DFT results

pair of neutral Si and Ti atoms in vacuum, lowest electronic state found, relative to the separated-atom limit by scalar-relativistic MP2 (remark: not checked against measurements; less sure, as one determinant describes the pair poorly) -> two-body interaction energy at 0.9 Å separation 113.0 eV
Σ5 (310)[001] symmetric tilt grain boundary in fluorite NiSi2 by r2SCAN + Landauer transport (remark: this method missed its lab check on pure metals' clean boundaries; may not be converged) -> specific resistance 4.04 fΩ m², mean electron reflectivity 67.9 %, areal Landauer conductance 0.1682 ×10¹⁵ S/m²
[Si(C4H5O6)(OH)3] (solvent: water), tetrahedral, singlet, ligand bound by 1 alcohol O, protonated at alcohol O and carboxyl O ×2; ligand, in any protonation state: L-tartrate by ωB97M-V/SMD//B3LYP-D4 with 12 explicit outer waters -> net intrinsic atomic orbital charge of the outer-sphere water molecules 0.31 e
methylated a-SiO2 (SiOCH model) with 2.8 Si-CH3 and 1.4 OH per nm², HfI4 adsorbed, 1.45 nm² supercell, gas pressure 10 Pa by transition-state theory on HSE06-D3(BJ)//r2SCAN+rVV10 (remark: not checked against measurements; one patch of a glass that a learned potential made; the slab may have a lower form) -> common logarithm of the fraction of sites occupied by the intact molecule at equilibrium at 250 °C, disregarding reactions -2.7
TiO2 (anatase, 8 f.u.) with La on 2 of the Ti sites and 2 H in interstitial positions, most stable of the configurations tested, unstressed P-1 structure, axes as in ideal anatase with a ≤ b, single-domain constant-strain values at 0 K by DFT (LDA) (remark: the same calculation in r2SCAN+rVV10 missed its lab check; the anatase cell is partly reconstructed) -> min. principal dielectric constant (static) 16.0, middle eigenvalue of ε_static 23.8, static dielectric constant ε_s (largest principal component) 27.1
aqueous-phase Si–O bond scission in the SiO2 cluster model Si(OSiH3)2(OH)-OSiH3 by HF in the presence of acetic acid, 3 additional explicit water molecules, 1 M preassociated etchant, associative pathway by PBE0-D3(BJ)/SMD//B3LYP-D4 (remark: this method missed its lab check) -> Gibbs free energy barrier at 25 °C (largest rise from the reactants or any preceding minimum) 54.5 kJ/mol, log10 of the reaction rate per bond in 1/s from the Eyring equation at 25 °C with the preassociated etchant complex at 1 M 3.2
amorphous Al2O3 surface bearing 7.2 OH groups per nm², isopropanol adsorbed, slab cell with a surface area of 1.11 nm² by rev-vdW-DF2//r2SCAN+rVV10 (remark: not checked against measurements; one patch of a glass that a learned potential made; the slab has a lower form) -> non-dissociative adsorption energy (negative if bound) -1.11 eV
amorphous InGaZnO4, O atom (bonded to 1 In, 1 Ga and 1 Zn; 3.24 Å from the defect) at interstitial H (charge -1; as a hydroxyl; nearest metals Zn at 2.5 Å, Ga at 2.6 Å, Ga at 2.6 Å, Zn at 2.7 Å and In at 3.0 Å) by DFT-r2SCAN (remark: such values missed their lab check; a learned potential made the glass; it may ionize in a larger cell; metals trap two of the electrons, and in HSE06 such forms are almost never as stable as charge +1; includes a lasting rearrangement of the glass) -> C_Q(¹⁷O) -3.43 MHz, η_Q 0.71
GaCl3 adsorbed on hydroxylated bixbyite In2O3(111), with 3.4 bridging OH per nm², coverage 0.56 per nm², intact by HSE06-D3//r2SCAN+rVV10 (remark: not checked against measurements; counts from the monomer, though the vapour can be largely dimers) -> adsorption energy, negative when adsorption is favourable -2.89 eV
low-k organosilicate glass (SiCOH) with a 2:3 CH3:Si ratio (Si27C18O45H54 supercell), reaction Si-O + NH3 → Si-NH2 + H-O of one molecule with one Si-O bond, via the lowest-energy TS located among the bonds studied by r2SCAN on r2SCAN+rVV10 geometries (remark: barely checked against measurements; the glass is a bond-switching model; probably about 0.2 eV too low, to judge by coupled cluster on molecules) -> barrier to reaction from the molecule's energetically most favourable state beside the bond 1.34 eV
the gas-phase ion-pair formation e⁻ + MnCl(CO) → Mn(CO)⁺ + Cl⁻ + e⁻ by r2SCAN-D4//ωB97X-D3(BJ) (remark: not checked against measurements) -> thermodynamic threshold energy at 0 K 7.88 eV
O(ads) on RhAl(110), Al/Rh-terminated by RPBE//rev-vdW-DF2 (remark: the same calculation in rev-vdW-DF2 missed its lab check) -> formation energy relative to H2O(g) and H2(g) -0.13 eV
atomic H adsorbed on bare C54-TiSi2(001), coverage of 0.64 nm⁻² by rev-vdW-DF2 (remark: not checked against measurements; the thin slab distorts; the surface is metastable, as it has a lower form) -> adsorption energy, negative when adsorption is favourable -2.65 eV, adsorption energy referenced to half a gas-phase H2 molecule -0.22 eV
solid Ti(C18H15As)Cl4 (C18H15As has SMILES c1ccc([As](c2ccccc2)c2ccccc2)cc1), molecular crystal, space group P21/c, 4 formula units per primitive cell by rev-vdW-DF2 -> mean Ti–Cl bond distance 2.228 Å, mean Ti–As bond distance 2.775 Å, min. intermol. Cl-H dist. 2.78 Å, min. intermol. C-H dist. 2.74 Å, min. intermol. Cl-C dist. 3.39 Å, min. intermol. Ti-Cl dist. 4.10 Å
adsorbate-free Ru (0001) facet, Br atom (bonded to 3 Ru of the surface) of adsorbed atomic Br, surface coverage 0.99 nm⁻² by RPBE ΔSCF on r2SCAN+rVV10 geometries -> binding energy E_b of the bromine 3d5/2 level with respect to the Fermi energy after calibration to one experimental line 69.40 eV
hydroxylated rutile SnO2(110), with 4.7 terminal OH and 4.7 bridging OH per nm², inhibitor layer of (dimethylamino)trimethylsilane (bound by SiMe3(NMe2) + H* → SiC3H9* + C2H7N), 1.29 nm² cell by r2SCAN+rVV10 (remark: this method missed its lab check on layers' densities and losses; this layer may not form) -> differential reaction energy per molecule between coverages of 0 and 0.8 nm⁻² -0.80 eV, differential reaction energy per molecule between coverages of 0.8 and 1.6 nm⁻² -0.86 eV, differential reaction energy per molecule between coverages of 1.6 and 2.3 nm⁻² -0.91 eV, differential reaction energy per molecule between coverages of 2.3 and 3.1 nm⁻² 0.36 eV
Al–O bond cleavage in Al(OH)2(H2O)-OAl(OH)2(H2O) (a cluster model of Al2O3) by H2PO4⁻ in aqueous solution, 3 added explicit waters, c(etchant) = 1 mol/L, via initial addition of the new group to the metal by ωB97M-V/C-PCM//B3LYP-D4 (remark: this method missed its lab check; the metal has fewer neighbors than in many solids, so may react far more easily than its film; the metal may hold too few waters; ωB97M-V's barriers on metals are below measured ones; forms with a further bridge, which can be much lower, were left out) -> Gibbs free energy barrier at 25 °C (largest rise from the reactants or any preceding minimum) 40.3 kJ/mol, per-bond log10 TST rate (rate in s⁻¹) for 1 M etchant at T = 25 °C 5.7
loss of one I atom from adsorbed SiCl2I to the Co/Si-terminated CoSi(100) surface, leaving SiCl2* and I* by harmonic transition-state theory on RPBE//rev-vdW-DF2 -> log10 k_fwd (s⁻¹) at 200 °C 10.8, log10 k_fwd (s⁻¹) at 300 °C 11.3, log10 k_fwd (s⁻¹) at 400 °C 11.7, log10 of the reverse rate constant in s⁻¹ at 300 °C, per site at unit coverages 13.1
hydroxylated m-ZrO2(-111) with 4.5 bridging OH/nm², reaction O-[C3H9Si]* + MoCl5 → O-MoCl4* + [C3H9Si]Cl at a full inhibitor layer of (dimethylamino)trimethylsilane (bound by SiMe3(NMe2) + H* → SiC3H9* + C2H7N; 3.0 per nm²), slab cell with a surface area of 1.33 nm² by rev-vdW-DF2//r2SCAN+rVV10 (remark: not checked against measurements; a surface atom is drawn up, over an unknown barrier; other bonds change too) -> reaction energy from the separated reactants to the adsorbed products -1.38 eV, reaction energy from the separated reactants to the separated products -1.11 eV
zinc-blende GeSi [F-43m], Br on Ge's site, ordered model, charge +1, no free-carrier scattering, 1e20 defects/cm³ by r2SCAN + T-matrix and Boltzmann transport (remark: this method missed its lab check on dopants that give free carriers; rough, as its electronic state depends on the k-points; the real, disordered material conducts heat much less well; rough, as an atom is too loosely held to be harmonic) -> κ_L (300 K, defect mass perturbation only) 125 W m⁻¹ K⁻¹, κ_L (300 K, defect IFC perturbation only) 34.1 W m⁻¹ K⁻¹
bare wurtzite ZnO(10-10), reaction Zn(HCOO)* + HCOOH(g) → Zn(HCOO)2* + H* (on O) at a top Zn atom (originally bonded to 3 O), 1.34 nm² cell by HSE06-D3(BJ)//r2SCAN+rVV10 (remark: not checked against measurements; a state may be metastable) -> ΔE of ligand uptake -1.62 eV
an isolated pair of neutral Si and Pt atoms, lowest electronic state found, classical scattering by the repulsive part of the potential, by centre-of-mass energy by scalar-relativistic Hartree-Fock (remark: not checked against measurements) -> σ_MT(E = 100 eV) 3.95 Å², σ_MT(E = 300 eV) 2.49 Å², σ_MT(E = 1000 eV) 1.31 Å², σ_MT(E = 3000 eV) 0.664 Å²
ferroelectric lithium niobate [R3c], substitutional magnesium on the lithium site by DFT-r2SCAN -> Bader charge of the Mg atom in charge state +1 1.76 e
wurtzite AlN with 33.3% In on the cation sublattice, (0001) layer under equibiaxial strain of -3%, one Al32In16N48 special quasi-random cell, domain-wall-free polarity inversion through the h-BN-like layered structure by DFT (LDA) (remark: not checked against measurements) -> polarization switching barrier 688.4 meV per formula unit, energy of the polarization-reversed state with respect to the starting state, for a fixed dopant arrangement -0.2 meV per formula unit, ferroelectric polarization P_s along c, half of the total reversal 2P_s 142.5 μC/cm2
3C-gallium phosphide, phosphorus vacancy defect, charge -2, spin 1/2, about C2 symmetry, nucleus: P with 4 Ga at 2.36 to 2.58 Å, 4.01 Å from the atom with the most spin, mean of 2 alike by PBEsol on HSE06 geometries (remark: this charge is never the stable one) -> net spin within the atom's Voronoi cell 0.017 electrons
cubic boron arsenide [F-43m], substitutional ruthenium on the boron site by DFT-HSE06 (remark: unreliable, as a larger cell changes the relaxation energy greatly) -> avg. phonon energy (h⁺ capture at q = 0) 32 meV
gas-phase dissociation SiI(NMe2)⁻ → Si(NMe2) + I⁻ by ωB97M-V//ωB97X-D3(BJ) (remark: not checked against measurements) -> fragmentation energy at 0 K 0.71 eV
bare (111) face of platinum, reaction MoCl5 → MoCl4* + Cl* at a full inhibitor layer of trimethoxy(propyl)silane (bound by Si(nPr)(OMe)3 → SiC6H15O3* + ½ H2; 1.8 per nm²), less one molecule per cell,, 1.67 nm² supercell, gas pressure 10 Pa by transition-state theory on optB88-vdW//r2SCAN+rVV10 (remark: not checked against measurements; its electronic state is in doubt; the product can fall back, so it assumes a further step that takes 1 s; with estimated vibrations) -> log10(r_net / s⁻¹) per site at 250 °C, competing reactions neglected 0.5, log10(r_net / s⁻¹) per site at 400 °C, competing reactions neglected 0.6, log10(r_net / s⁻¹) per site at 550 °C, competing reactions neglected 0.6
gaseous Ti(OH)3⁻, singlet, anion of: trihydroxotitanium by ωB97X-D3(BJ) -> E_ZPE 0.945 eV, lowest vibrational frequency in the harmonic approximation 87 1/cm, highest harmonic frequency 3828 1/cm
4H-silicon carbide [P6_3mc], oxygen interstitial neighboring the nitrogen interstitial, 4H polytype, +1 charge state, C site with 4 Si neighbors at 1.89 Å by DFT-r2SCAN -> C Bader charge (one atom, 1.0 Å from the defect center) -0.52 e, Si Bader charge (one atom, 1.3 Å from the defect center) 2.92 e, average partial charge from Bader analysis of 2 silicon atoms 2.5 Å away from the defect center 2.74 e, C Bader charge (one atom, 2.5 Å from the defect center) -1.55 e, average partial charge from Bader analysis of 2 carbon atoms 2.6 Å away from the defect center -2.77 e, Si Bader charge (one atom, 2.7 Å from the defect center) 2.85 e
amorphous Si3N4, surface groups: 4.3 NH2/nm² + 4.3 NH/nm², tricarbonyl(trimethylenemethane)ruthenium adsorbed on a full inhibitor layer of hexafluoroacetylacetone (enol) (bound by Hhfac + NH2* → C5HO2F6* + NH3; 1.7 per nm²), slab cell with a surface area of 1.16 nm² by rev-vdW-DF2//r2SCAN+rVV10 (remark: not checked against measurements; one patch of a glass that a learned potential made; the slab has a lower form) -> non-dissociative adsorption energy (negative if bound) -0.44 eV
O-site vacancy in 1:3 In:Zn amorphous oxide (cation atomic ratio), number of atoms: 153, sample index: 3 by HSE06 + transition-state theory with r2SCAN prefactors (remark: a learned potential made the glass; not checked against measurements; the highest saddle's energy is only estimated) -> defect diffusivity at 100 °C in charge state +2, as log10(D in cm²/s) -23.6, defect diffusivity at 200 °C in charge state +2, as log10(D in cm²/s) -18.9, defect diffusivity at 300 °C in charge state +2, as log10(D in cm²/s) -15.9, defect diffusivity at 400 °C in charge state +2, as log10(D in cm²/s) -13.7